- RuNiSi (F-43m): SevenNet-l3i5 (machine-learned potential) volume 13.7 Å³/atom